First-principles data

1. DyMoB4 (Pbam, orthorhombic): Boltzmann equation in r2SCAN share of the lattice thermal conductivity that is tunnelling between modes at 300 K by the Boltzmann equation in r2SCAN 0.86 %, ratio of the best direction's lattice thermal conductivity to the worst's at 300 K by the Boltzmann equation in r2SCAN 1.29, lattice thermal conductivity in its worst direction at 300 K by the Boltzmann equation in r2SCAN 28.18 W/(m K), mean width of the phonons, as a share of their frequency, at 300 K by the Boltzmann equation in r2SCAN 0.38 %, mean lattice thermal conductivity in r2SCAN at 300 K 31.6 W/(m K)